Computed values

Calculations on K₂NaSc₃Se₆ (Cm) with DFT-r2SCAN (remark: doubtful) yield a mean electron mass of 0.85 electron masses.

Calculations on Sr2H3Br (P-3m1) with DFT-HSE06 (remark: doubtful) yield a mean electron mass of 0.51 electron masses.

With TM, we obtain for NaRhSe₂ (R3̄m) a mean electron mass of 0.29 electron masses.

Calculations on CdIn₂S₂Se₂ (C2) with mTASK yield a mean electron mass of 0.27 electron masses.

With PBEsol+U, we obtain for aluminium arsenate (AlAsO₄) (F4̄3m) a mean electron mass of 0.51 electron masses.

With GAM, we obtain for Na2SiN2 (C2/m) a mean electron mass of 0.29 electron masses.

With DFT-r2SCAN, we obtain for Mg₂Nb₂O₇ (C2/m) a mean electron mass of 1.98 electron masses.

Calculations on CaAl₂Te₄ (I422) with DFT-PBEsol yield a mean electron mass of 0.26 electron masses.

With DFT-PBEsol, we obtain for PbZn₄Se₂Te₃ (R3m) a mean electron mass of 0.71 electron masses.

With DFT-r2SCAN, we obtain for AgIn₅S₄Se₄ (P4̄2m) a mean electron mass of 0.17 electron masses.

Calculations on Sr₂CdI₆ (C2/m) with rVV10 yield a mean electron mass of 0.33 electron masses.

Calculations on K5AuO2Se (P4/mmm) with DFT-PBEsol yield a mean electron mass of 0.93 electron masses.

Calculations on Lu₂WO₆ (I4̄2m) with rev-vdW-DF2+U yield a mean electron mass of 2.45 electron masses.

With DFT-PBEsol, we obtain for Zn₂ZrTiO₆ (R3) (remark: doubtful) a mean electron mass of 3.32 electron masses.

Calculations on LuZrTaO₆ (P4₂nm) with r2SCAN+rVV10 yield a mean electron mass of 1.58 electron masses.

Calculations on MgCdZn₂S₃Se (Cm) with DFT-r2SCAN yield a mean electron mass of 0.19 electron masses.

With AM05, we obtain for SnZrBr₆ (R3̄) a mean electron mass of 0.50 electron masses.

With DFT-r2SCAN, we obtain for InGaAlN₃ (Cm) a mean electron mass of 0.18 electron masses.

With DFT-r2SCAN, we obtain for Ba4SSe3 (P4/mmm) (remark: doubtful) a mean electron mass of 0.43 electron masses.

With DFT-PBEsol, we obtain for Ba2Ga2Al2Se7S (Cm) a mean electron mass of 0.32 electron masses.

With N12, we obtain for BaZn3O4 (Cmmm) a mean electron mass of 0.33 electron masses.

Calculations on In₂GaAlSb₄ (I4̄) with r2SCAN+SOC yield a mean electron mass of 0.03 electron masses.

With DFT-r2SCAN, we obtain for CsYIn₂Cl₆ (R3) a mean electron mass of 1.15 electron masses.

Calculations on Mg₂PdO₄ (Cmmm) with DFT-PBEsol (remark: doubtful) yield a mean electron mass of 0.74 electron masses.